Calculated properties

We ran r2SCAN meta-GGA on Fe3C (Pnma) and found that its DOS within ~0.4 eV of EF is 0.581 states/eV per atom, its spin polarization ratio near the Fermi energy is -39.70 % and its maximum atom-resolved spin moment is 2.444 μ_B.

We ran GFN1-xTB (tight binding) on phosphorus at the sulfur position (site 2 of 3) in LiTi3S6 (P-3m1) (1 of 18 replaced) and found that its DOS within ~0.4 eV of EF is 0.993 states/eV per atom.